{"compound": "V3WMo4", "space_group": "P4/mmm", "system": "neutral vanadium vacancy (Vac_V) (site 2 of 3), 32-atom cell, μi = μi(pure element)", "method": "r2SCAN+SOC", "E_form [eV]": 4.1}
{"compound": "IrPdCuGa (110) surface", "space_group": "F-43m", "system": "6.3 Å thin film", "method": "HSE06 hybrid DFT", "E_vac − EF [eV]": 5.0}
{"compound": "W4NbMoGe4Si8", "space_group": "Amm2", "method": "WC", "electronic DOS in a window of about ±0.4 eV centered on the Fermi energy [states/eV per atom]": 0.237}
{"compound": "ThOHCl", "space_group": "R-3m", "system": "sheet, 3 layers", "method": "rVV10", "cleaving energy [J/m2]": 0.3}
{"compound": "TaMo", "system": "(001) film, about 11 Å thick ({110} on the underlying cubic axes)", "method": "DFT-LDA", "calculated band-gap energy [eV]": 0.0}
{"compound": "BaIr (11-20) surface", "space_group": "P63/mmc", "system": "7.9 Å thin film", "method": "GGA-PBEsol", "E_vac − EF [eV]": 2.7}
{"compound": "K3HfTa2O9", "space_group": "P-3m1", "system": "Ru on the Ta site (Ru_Ta), 1/6 substitution", "method": "HSE06 hybrid DFT", "substitutional energy [eV]": 5.8}
{"compound": "Tl2TaSBr5", "space_group": "I4mm", "method": "r2SCAN meta-GGA", "remark": "doubtful", "hole effective mass (harmonic mean over directions) [mₑ]": 1.360}
{"compound": "Sc5CoAg4 (110) surface", "space_group": "P4/mmm", "system": "6.9 Å thin film", "method": "BEEF-vdW", "E_vac − EF [eV]": 3.7}
{"compound": "WTe2", "system": "Bi substituting for Te in a sheet, 1 in 24", "method": "GGA-PBEsol", "remark": "doubtful", "substitutional energy [eV]": 1.6}
{"compound": "Cd2Zn3Se5", "space_group": "Cm", "system": "Cu on the Zn site (Cu_Zn) (site 1 of 2), 1/9 substitution", "method": "r2SCAN meta-GGA", "lattice constant a [angstrom]": 7.137, "length of lattice vector b [angstrom]": 20.78, "c [angstrom]": 4.102, "average bond length at the dopant site (4 nearest neighbors) [angstrom]": 2.427, "atomic volume change ΔΩ/Ω0 [%]": -0.768}
{"compound": "Y2ScAlO6 (11-20) surface", "space_group": "R-3", "system": "8.2 Å thin film", "method": "HSE03", "calculated band-gap energy [eV]": 4.8}
{"compound": "Ag2Al", "space_group": "P2/m", "system": "Mg substituting for Ag (next to 10 Ag and 2 Al), 1 in 16", "method": "HSE06 hybrid DFT", "substitutional energy [eV]": -0.3}
{"compound": "Mg3Hf2TaN6", "space_group": "C2/m", "system": "neutral Mg vacancy (V_Mg) (site 1 of 2), 36-atom simulation cell", "method": "r2SCAN+rVV10", "electronic DOS in a window of about ±0.4 eV centered on the Fermi energy [states/eV per atom]": 0.100}
{"compound": "Sc4ZrNi5", "space_group": "P4/mmm", "method": "GGA-PBEsol", "remark": "without LO-TO splitting", "highest Γ-point phonon frequency [cm⁻¹]": 263}
{"compound": "ScSbSe2Te", "system": "atomically thin sheet", "method": "HSE06 hybrid DFT", "calculated largest gap near EF [eV]": 1.527, "calculated occupied-unoccupied gap [eV]": 1.527}
{"compound": "ScPtAl (001) surface", "space_group": "Pnma", "system": "11.3 Å thin film", "method": "r2SCAN meta-GGA", "mean nearest-neighbor separation [angstrom]": 2.562, "geometric slab thickness excluding atomic radii [angstrom]": 9.924, "separation of the closest pair of atoms [angstrom]": 2.485}
{"compound": "Mg2NiO4", "space_group": "Imma", "system": "Pt on the Ni site (Pt_Ni), 1/4 substitution", "method": "HSE06 hybrid DFT", "remark": "doubtful: it includes the strain energy of another functional's geometry", "substitutional energy [eV]": 0.1}
{"compound": "Ge7Si9", "space_group": "Cm", "system": "neutral Si vacancy (V_Si) (site 1 of 9), 48-atom simulation cell", "method": "GGA-PBEsol", "remark": "doubtful", "net spin magnetic moment per cell [μB]": 0.500, "maximum local spin moment [μB]": 0.117}
{"compound": "Ag2SiSe3 (010) surface", "space_group": "P21/c", "system": "6.9 Å thin film", "method": "HSE06 hybrid DFT", "electron affinity (EA) [eV]": 3.7}
{"compound": "Mg2NbPd3 (101) surface", "space_group": "P4/mmm", "system": "11.3 Å thin film", "method": "r2SCAN meta-GGA", "mean nearest-neighbor separation [angstrom]": 2.692, "geometric slab thickness excluding atomic radii [angstrom]": 10.64, "separation of the closest pair of atoms [angstrom]": 2.639}
{"compound": "HfAsO4F", "space_group": "C2/m", "system": "neutral native As interstitial (As_i), 28-atom simulation cell", "method": "GAM", "net spin magnetic moment per cell [μB]": 1, "maximum local spin moment [μB]": 0.229}
{"compound": "ZrTiV3Ir", "space_group": "R3m", "method": "r2SCAN meta-GGA", "calculated band-gap energy [eV]": 0.0}
{"compound": "CsUAuTe3", "space_group": "Cmcm", "method": "r2SCAN meta-GGA", "electronic DOS in a window of about ±0.4 eV centered on the Fermi energy [states/eV per atom]": 0.324, "spin polarization near the Fermi level [%]": 89.43, "maximum local spin moment [μB]": 2.221}